DFT results

DFT (r2SCAN) predicts that tetragonal ScLaYAg in P4mm, no. 99 (remark: doubtful: it relaxed to a cell whose proportions differ from the given one's by over 8%) has a density of states within about 0.2 eV of the Fermi level of 1.393 states/eV per atom, a mean Fermi velocity of 2.623 10⁵ m/s, a Drude plasma energy (mean over directions) of 3.948 eV, a Drude plasma energy (in the basal plane) of 4.352 eV, a Drude plasma energy (along c) of 2.981 eV and a resistivity times mean free path, ρλ (mean over directions) of 11.06 10⁻¹⁶ Ω m².

SCAN+rVV10 gives TaNbRu3 in Cmcm a volume of 15.4 Å³/atom.

DFT (r2SCAN) predicts that triclinic SnPbAuCl7 in P1, no. 1 (remark: without LO-TO splitting) has a top optical phonon of 343 cm-1.

DFT (PBEsol) predicts that rhombohedral Mg2CdSnS4 in R3m, no. 160 (on the lattice of Mg2CdZnS4) has a lowest optical phonon at the zone centre (negative if imaginary) of 81.52 cm⁻¹.

DFT (r2SCAN) gives HfPtAuCu in I-4m2 a calculated band gap of 0.00 eV.

vdW-DF3-opt1 predicts that BePbSb2 in I-42d has an energy of formation of 0.12 eV/atom.

DFT-LDA predicts that orthorhombic TiS3 in Cmcm, no. 63 (-0.75% biaxial strain in the (010) plane) has an energy relative to the unstrained cell of 0.993 meV/atom and a mean in-plane stress, positive in tension of -1.217 GPa.

SOGGA gives MoCu2Ni in P4/mmm (on the lattice of MoRu2Ni) a net moment of 0.66 μB/atom.